DFT results

* trigonal LiZrSe₂ in P-3m1, No. 164: r2SCAN imaginary part of the interband dielectric function at 0.5 eV 0.32, imaginary part of the interband dielectric function at 0.75 eV 1.6, imaginary part of the interband dielectric function at 1 eV 1.4, imaginary part of the interband dielectric function at 1.25 eV 0.93, imaginary part of the interband dielectric function at 1.5 eV 0.65, imaginary part of the interband dielectric function at 2 eV 2.0
* cubic Na₈SiSb₄ in Fd-3m, No. 227: r2SCAN+rVV10 ΔE_hull 3 meV/atom, cohesive energy Ec 2.40 eV atom⁻¹, mass per unit volume 3.07 g/cm³, formation energy E_f calculated with spin–orbit coupling (SOC) -0.477 eV atom⁻¹
* Li2Mg2RhPdZn2 in P-4m2: r2SCAN ΔEf -0.43 eV atom⁻¹
* BaWN3 in P21/c: r2SCAN splitting of the top two valence bands 0.00 eV
* orthorhombic CaYGa₃ in Cmcm, No. 63: r2SCAN atomic volume 23.3 Å³/atom
* triclinic C₁₅H₁₄N₂O in P-1, No. 2: r2SCAN+rVV10 bandgap pressure coefficient αP -119 meV/GPa, calculated hydrostatic deformation potential of the gap (dE_g/dlnV) 1.53 eV, calculated hydrostatic deformation potential of the lowest direct gap (dE/d ln V) 1.53 eV, modulus of hydrostatic compression 12.8 GPa
* monoclinic C₁₀H₁₆Cl₄CoN₆O₂ in C2/c, No. 15: r2SCAN+rVV10 atomic volume 10.4 Å³/atom
* hexagonal La₃Rh₂PtSn₃ in P-62m, No. 189: r2SCAN NN Pt–Sn separation 2.83 Å, NN Rh–Sn separation 2.89 Å, NN La–Rh separation 3.10 Å